HSE gives Gd_Si in alpha-quartz silicon dioxide (space group P3_221) a shortest Gd–O separation, defect charge +3 of 2.08 Å, a magnitude of the Gd displacement from its lattice site for defect charge +3 of 2.47 Å, a shortest Gd–O separation, defect charge +1 of 2.11 Å, a magnitude of the Gd displacement from its lattice site for defect charge +1 of 1.57 Å, a shortest Gd–O separation, defect charge -1 of 2.10 Å and a magnitude of the Gd displacement from its lattice site for defect charge -1 of 0.27 Å.
HSE gives Gd on Zr's site in monoclinic ZrO2 (space group P21/c) (remark: this charge state isn't settled) a shortest Gd–O separation, defect charge +1 of 2.20 Å, a magnitude of the Gd displacement from its lattice site for defect charge +1 of 0.18 Å, a shortest Gd–O separation, defect charge -1 of 2.21 Å and a magnitude of the Gd displacement from its lattice site for defect charge -1 of 0.05 Å.
r²SCAN predicts that Gd_Si in zircon (ZrSiO4) has a shortest Gd–O separation, defect charge -1 of 2.07 Å and a magnitude of the Gd displacement from its lattice site for defect charge -1 of 0.71 Å.
DD-RSH-CAM predicts that Gd_Al in corundum (aluminium oxide) has a shortest Gd–O separation, defect charge +2 of 2.10 Å, a magnitude of the Gd displacement from its lattice site for defect charge +2 of 0.45 Å, a shortest Gd–O separation, defect charge +1 of 2.09 Å, a magnitude of the Gd displacement from its lattice site for defect charge +1 of 0.44 Å, a shortest Gd–O separation, defect charge 0 of 2.07 Å and a magnitude of the Gd displacement from its lattice site for defect charge 0 of 0.41 Å.
DD-RSH-CAM predicts that Gd_Cu in cuprite dicopper oxide (remark: this charge state isn't settled) has a shortest Gd–O separation, defect charge +2 of 2.17 Å, a magnitude of the Gd displacement from its lattice site for defect charge +2 of 1.09 Å, a shortest Gd–O separation, defect charge +1 of 2.18 Å and a magnitude of the Gd displacement from its lattice site for defect charge +1 of 1.10 Å.
r²SCAN gives Gd on Hf's site in monoclinic HfO2 (space group P21/c) a shortest Gd–O separation, defect charge +1 of 2.19 Å, a magnitude of the Gd displacement from its lattice site for defect charge +1 of 0.19 Å, a shortest Gd–O separation, defect charge 0 of 2.18 Å and a magnitude of the Gd displacement from its lattice site for defect charge 0 of 0.11 Å.
r2SCAN+rVV10 predicts that Gd_Sn in alpha-stannous oxide (space group P4/nmm) has a shortest Gd–O separation, defect charge +1 of 2.24 Å and a magnitude of the Gd displacement from its lattice site for defect charge +1 of 0.01 Å.
HSE predicts that Gd on Mg's site in MgO (space group Fm-3m) has a shortest Gd–O separation, defect charge +1 of 2.22 Å and a magnitude of the Gd displacement from its lattice site for defect charge +1 of 0.00 Å.